{"compound": "gaseous VH4⁻", "system": "triplet, anion of: vanadium tetrahydride", "method": "ωB97X-D3(BJ)", "Hirshfeld atomic charge of V [e]": -0.04, "Hirshfeld charge q(H) per atom [e]": -0.24, "V Hirshfeld spin population": 2.02, "spin population (Hirshfeld) of each hydrogen atom": -0.01}
{"compound": "wurtzite-structure AlN with 33.3% of its cation sites occupied by Y", "system": "(0001) growth plane, 0% biaxial strain, disorder represented by a single quasi-random Al32Y16N48 supercell", "method": "r²SCAN", "remark": "not checked against measurements", "static relative permittivity εr normal to c at constant strain": 10.40, "εzz (static, z ∥ c) at constant strain": 13.89}
{"compound": "antipolar orthorhombic (Pbca) Hf0.5Zr0.5O2 with In on 12.5% of the cation sites and Nb on 12.5% of the cation sites", "system": "stress-free, one quasi-random Hf12Zr12In4Nb4O64 cell", "method": "LDA", "remark": "not checked against measurements", "E − E_Pca2_1 [meV per formula unit]": -14.5}
{"compound": "clean (110) surface of RuAl", "system": "surface Ru atom (bonded to 6 Al and 4 Ru, and to O and C of the adsorbate; 0.1 Å above the adsorbate-free surface's top heavy atom; one of 2 alike) beside reacted Mo(CO)6 (split into C5MoO5 (on Al and Ru) and CO (on Al and Ru)), surface coverage 1.00 nm⁻²", "method": "r²SCAN ΔSCF on r²SCAN+rVV10 geometries", "remark": "its lab check passed, but had no case like this; its calibration, in a metal, may not carry over; other products may be lower", "Ru 3d5/2 binding energy (referenced to the Fermi level, calibrated to one measured line) [eV]": 278.89}
{"compound": "cubic GaAs", "space_group": "F-43m, #216", "system": "γ-line for a rigid shift of 1/6[11-2] on the (111) plane, glide set, n-type, free carriers 10×10²⁰ /cm³", "method": "HSE06 on r²SCAN geometries", "remark": "not checked against measurements", "γus (normal relaxation only) [mJ/m²]": 1312, "generalized stacking fault energy (GSFE) at the end of the slip path, relaxed only normal to the fault plane [mJ/m²]": 36.6}
{"compound": "the transition state of the gas-phase protolysis SiCl4 + (CH3)3CNH2 → SiCl3NHC(CH3)3 + HCl", "system": "singlet path", "method": "ωB97X-D3(BJ)", "imaginary frequency magnitude [cm⁻¹]": 168, "overall charge on the first reactant's atoms by Hirshfeld (stockholder) partitioning [e]": -0.33}
{"compound": "a 4-atom Au cluster on Rh(111)", "system": "unreacted with the surface", "method": "RPBE", "remark": "the same calculation in r2SCAN+rVV10 missed its lab check; a larger cell may hold a lower, longer shape", "energy of the heaped or upright form less the flat-lying form [eV]": 0.31}
{"compound": "bare Ag(111)", "system": "ordered monolayer of the carboxylic acid C5H10O2 (R-COOH → RCOO* + ½ H2, R = butyl), 3.97 molecules per nm², 2 per cell", "method": "r²SCAN+rVV10 on rev-vdW-DF2 geometries", "remark": "this kind of calculation missed its lab check; such changes were mostly too negative", "work function shift relative to the uncoated surface [eV]": -0.18}
{"compound": "Si-I", "system": "thallium substitutional, 1×10²⁰ cm⁻³ of defects in the -1 charge state, neglecting phonon-carrier scattering", "method": "r²SCAN + T-matrix and Boltzmann transport", "remark": "this method missed its lab check on dopants that give free carriers", "lattice contribution to thermal conductivity at room temperature including boundary scattering with Lb = 20 nm [W/mK]": 13.5, "lattice contribution to thermal conductivity at room temperature including boundary scattering with Lb = 100 nm [W/mK]": 26.1, "lattice contribution to thermal conductivity at room temperature including boundary scattering with Lb = 1000 nm [W/mK]": 37.8}
{"compound": "Ta4AlC3 MAX phase", "system": "relaxed using the r2SCAN functional", "method": "PBEsol + Boltzmann transport with a constant mean free path", "remark": "the same calculation in r2SCAN missed its lab check", "effective carrier density derived from the magnitude of the averaged Hall coefficient at 295 K [×10²² cm⁻³]": 0.944, "Hall mobility per nm of mean free path at 295 K [cm²/(V s)]": 3.68}
{"compound": "TiN(111), with a full layer of O in the places of the next N, and H on one O in three", "system": "reaction O-H* + Mo(NMe2)4 → O-Mo(NMe2)3* + HNMe2 (Mo(NMe2)4 = tetrakis(dimethylamido)molybdenum), 0.93 nm² cell, gas at 10 Pa", "method": "transition-state theory on rev-vdW-DF2//r²SCAN+rVV10", "remark": "this method missed its lab check on sticking probabilities; a lower, reacted state exists; from a constrained structure, not a true saddle; with estimated vibrations", "log10(r_net / s⁻¹) per site at 150 °C, competing reactions neglected": 4.1, "log10(r_net / s⁻¹) per site at 250 °C, competing reactions neglected": 2.9, "log10(r_net / s⁻¹) per site at 350 °C, competing reactions neglected": 1.8, "log10(r_net / s⁻¹) per site at 450 °C, competing reactions neglected": 1.0}
{"compound": "gas-phase reaction Mo((CH3)3CN)2(N(CH3)2)2 → MoH((CH3)3CN)2(N(CH3)2) + CH3NCH2", "method": "ωB97M-V//PBE0-D3(BJ)", "remark": "not checked against measurements", "enthalpy change for the reaction at 298 K [kJ mol⁻¹]": 141.7}